Calculations on gaseous VMeCl3 with ωB97M-V//PBE0-D3(BJ) yield a ground-state spin multiplicity of 2.

Calculations on gaseous SnEtCl2⁺ (cation of: dichloro(ethyl)tin) with ωB97M-V//ωB97X-D3(BJ) yield a ground-state spin multiplicity of 1.

Calculations on gaseous W(CO)2⁺ (cation of: dicarbonyltungsten) with ωB97M-V//ωB97X-D3(BJ) (remark: a ground state's spin is unsure) yield a ground-state spin multiplicity of 4.

Calculations on gaseous Pt(thd)2 (thd: 2,2,6,6-tetramethyl-3,5-heptanedionato) with ωB97M-V//PBE0-D3(BJ) yield a ground-state spin multiplicity of 1.

Calculations on gaseous PdH2⁺ (rearranged, cation of: palladium dihydride) with ωB97M-V//ωB97X-D3(BJ) yield a ground-state spin multiplicity of 2.

Calculations on gaseous HfEt(NMe2) (name: (dimethylamido)(ethyl)hafnium) with ωB97M-V//ωB97X-D3(BJ) (remark: the spin-orbit correction may lower a closed shell slightly too much) yield a ground-state spin multiplicity of 1.

With ωB97M-V//ωB97X-D3(BJ), we obtain for gaseous MnBr(CO)5⁻ (anion of: bromopentacarbonylmanganese) a ground-state spin multiplicity of 2.

Calculations on gaseous HfCl2⁻ (anion of: hafnium dichloride) with ωB97M-V//ωB97X-D3(BJ) yield a ground-state spin multiplicity of 2.

Calculations on gaseous W(CO)(PH3)⁻ (anion of: carbonyl(phosphine)tungsten) with ωB97M-V//ωB97X-D3(BJ) (remark: spin-contaminated) yield a ground-state spin multiplicity of 2.

With ωB97M-V//PBE0-D3(BJ), we obtain for gaseous W(CO)5(PEt3) a ground-state spin multiplicity of 1.

With ωB97M-V//ωB97X-D3(BJ), we obtain for gaseous OsF6 (name: osmium hexafluoride) a ground-state spin multiplicity of 3.

Calculations on gaseous RuI2(CO)3 (name: tricarbonyldiiodoruthenium) with ωB97M-V//ωB97X-D3(BJ) yield a ground-state spin multiplicity of 1.

With ωB97M-V//ωB97X-D3(BJ), we obtain for gaseous Ru(acac)(CO)2⁺ (cation of: (acetylacetonato)dicarbonylruthenium) a ground-state spin multiplicity of 1.

With ωB97M-V//ωB97X-D3(BJ), we obtain for gaseous Mo(NtBu)(NMe2)2 (name: (tert-butylimido)bis(dimethylamido)molybdenum) (remark: a ground state's spin is unsure) a ground-state spin multiplicity of 1.

Calculations on gaseous Ta(NMe2)3⁻ (anion of: tris(dimethylamido)tantalum) with ωB97M-V//ωB97X-D3(BJ) (remark: the ion is at best metastable) yield a ground-state spin multiplicity of 2.

Calculations on gaseous OsS (name: osmium monosulfide) with ωB97M-V//ωB97X-D3(BJ) yield a ground-state spin multiplicity of 5.

With ωB97M-V//ωB97X-D3(BJ), we obtain for gaseous NiH(acac) (name: (acetylacetonato)hydridonickel) a ground-state spin multiplicity of 3.

With ωB97M-V//ωB97X-D3(BJ), we obtain for gaseous In(CH2)(CH3)2 a ground-state spin multiplicity of 2.

With ωB97M-V//ωB97X-D3(BJ), we obtain for gaseous Al(SiH3)2⁻ (anion of: bis(silyl)aluminium) a ground-state spin multiplicity of 1.

Calculations on gaseous [Cu(OiPr)]2 with ωB97M-V//PBE0-D3(BJ) yield a ground-state spin multiplicity of 1.

Calculations on gaseous Sn(NEt2)2 with ωB97M-V//PBE0-D3(BJ) yield a ground-state spin multiplicity of 1.

Calculations on gaseous Te(SH)⁺ (cation of: (sulfanyl)tellurium) with ωB97M-V//ωB97X-D3(BJ) (remark: a ground state's spin is unsure) yield a ground-state spin multiplicity of 3.

With ωB97M-V//ωB97X-D3(BJ), we obtain for gaseous RuCl(NH2)⁺ (cation of: amidochlororuthenium) a ground-state spin multiplicity of 4.

With ωB97M-V//ωB97X-D3(BJ), we obtain for gaseous Fe(CO)3(CNMe) (name: tricarbonyl(methyl isocyanide)iron) (remark: a ground state's spin is unsure) a ground-state spin multiplicity of 3.